Calculated properties

trigonal ScBi3Sb2Te9 (P3m1, #156), neutral copper in an interstitial position, 45-atom cell, from the pure elements
functional: vdW-DF-C09
remark: doubtful: it includes the strain energy of another functional's geometry
formation enthalpy: 1.00 eV

Na4NiTeO6 (P-1), neutral Na vacancy (site 5 of 5), 48-atom cell, from the pure elements
functional: SCAN+rVV10
remark: doubtful: it includes the strain energy of another functional's geometry
formation enthalpy: 3.56 eV

trigonal SrCa3Zn8 (P3m1, #156), neutral hydrogen in an interstitial position, 36-atom cell, from the pure elements
functional: HSE06
remark: doubtful: it includes the strain energy of another functional's geometry
formation enthalpy: 0.00 eV

rhombohedral Ba2NH (barium hydride nitride) (R3m, #160), neutral barium vacancy (site 1 of 2), 28-atom cell, from the pure elements
functional: MACE-MPA-0 (machine-learned potential)
formation enthalpy: 1.98 eV

rhombohedral Nb3WVC5 (R3m, #160), neutral niobium vacancy (site 2 of 3), 40-atom cell, from the pure elements
functional: r²SCAN+SOC
remark: doubtful: it includes the strain energy of another functional's geometry
formation enthalpy: 4.09 eV

rhombohedral CaLaAsSe (R3m, #160), neutral lanthanum antisite on the calcium site, 28-atom cell, from the pure elements
functional: SevenNet-0 (machine-learned potential)
formation enthalpy: -0.55 eV

triclinic HfZr3S4Se4 (P1, #1), neutral selenium vacancy (site 4 of 4), 24-atom cell, from the pure elements
functional: PET-OMat-S+D3(BJ) (machine-learned potential)
formation enthalpy: 3.29 eV

Li2CdGe (Fm-3m), neutral Ge vacancy, 32-atom cell, from the pure elements
functional: PET-MAD-S 1.6 (machine-learned potential)
formation enthalpy: 0.82 eV

Zr4Ni7Ge6 (Im-3m), neutral Zr vacancy, 34-atom cell, from the pure elements
functional: PBEsol
formation enthalpy: 2.96 eV

In4GaAlN6 (P3), neutral N vacancy (next to 1 Al and 3 In), 36-atom cell, from the pure elements
functional: PBEsol
formation enthalpy: 1.92 eV

tetragonal Ti6MoCu (I4/mmm, #139), neutral molybdenum vacancy, 32-atom cell, from the pure elements
functional: HSE06
remark: doubtful: it includes the strain energy of another functional's geometry
formation enthalpy: 1.23 eV

triclinic Ba3MgAg3 (P-1, #2), neutral magnesium vacancy, 28-atom cell, from the pure elements
functional: HSE06
remark: doubtful: it includes the strain energy of another functional's geometry
formation enthalpy: 0.62 eV

trigonal TiPt3Si6 (P3m1, #156), neutral silicon vacancy (site 5 of 6), 30-atom cell, from the pure elements
functional: PBEsol
formation enthalpy: 1.34 eV

cubic Ca4Te3Se (Pm-3m, #221), neutral tellurium vacancy, 32-atom cell, from the pure elements
functional: HSE06
formation enthalpy: 4.29 eV

La8Ru3Pt2 (P-1), neutral Ru vacancy (7-fold site), 26-atom cell, from the pure elements
functional: PBEsol
formation enthalpy: 0.67 eV

tetragonal La2Ir3CoSi4 (P-4m2, #115), neutral silicon vacancy (next to 2 Co, 2 Ir and 1 Si), 30-atom cell, from the pure elements
functional: PBEsol
formation enthalpy: 3.52 eV

trigonal InAl2PSb2 (P3m1, #156), neutral phosphorus vacancy, 54-atom cell, from the pure elements
functional: PBEsol
formation enthalpy: 1.50 eV

hexagonal Zr4SnC2Se (P-6m2, #187), neutral zirconium vacancy (site 2 of 2), 32-atom cell, from the pure elements
functional: optB86b-vdW
remark: doubtful: it includes the strain energy of another functional's geometry
formation enthalpy: 4.64 eV

rhombohedral CuGaSi2O6 (R3, #146), neutral oxygen vacancy (next to 1 Ga and 2 Si), 40-atom cell, from the pure elements
functional: HSE06
remark: doubtful: it includes the strain energy of another functional's geometry
formation enthalpy: 4.92 eV

monoclinic In3Ga2N5 (Cm, #8), neutral indium vacancy (site 1 of 3), 30-atom cell, from the pure elements
functional: GAM
remark: doubtful: it includes the strain energy of another functional's geometry
formation enthalpy: 5.05 eV

orthorhombic RuPd5GeSi2 (Amm2, #38), neutral germanium antisite on the palladium site (site 3 of 3), 36-atom cell, from the pure elements
functional: PBEsol
formation enthalpy: 0.31 eV

orthorhombic La2Ru2Al (Immm, #71), neutral aluminum vacancy, 35-atom cell, from the pure elements
functional: r²SCAN+rVV10
formation enthalpy: 2.68 eV

monoclinic Sc6Sb3AsSe2 (C2/m, #12), neutral selenium antisite on the scandium site (site 1 of 2), 36-atom cell, from the pure elements
functional: r2SCAN
formation enthalpy: 3.58 eV

hexagonal Ba2PdCuP2 (P-6m2, #187), neutral barium vacancy, 24-atom cell, from the pure elements
functional: MACE-MPA-0 (machine-learned potential)
formation enthalpy: 3.27 eV